Formula & Space group & System & Method & Remark & Effective mass of electrons [m₀] \\
\hline
tetragonal Cs$_2$ScI$_5$ & #123 & ε_[001] = -1.5%, uniaxial & DFT-PBEsol & doubtful & 2.19 \\
trigonal SiP$_2$O$_6$F$_2$ & #147 & (0001) in-plane biaxial strain of +1.5%, no out-of-plane cell relaxation & DFT (LDA) & - & 0.94 \\
rhombohedral LiCa$_2$AgCl$_6$ & #146 & biaxial ε$_∥$ = -1%, (0001) plane & rSCAN & - & 0.52 \\
monoclinic AuPF$_6$ & #15 & - & hybrid DFT (HSE06) & - & 0.87 \\
hexagonal antimony pentachloride & #194 & at a pressure of 0.5 GPa & r2SCAN+D3(BJ) & - & 0.41 \\
Ba2YBiO2Te3 & Cm & on the lattice of Ba2ScBiO2Te3 & DFT-PBEsol & - & 0.57 \\
triclinic C$_{16}$H$_4$Cl$_4$N$_4$ & #2 & biaxial ε$_∥$ = +1%, (001) plane & r2SCAN+D3(BJ) & doubtful & 3.02 \\
C3H9In & P42/n & - & vdW-DF-cx & - & 0.88 \\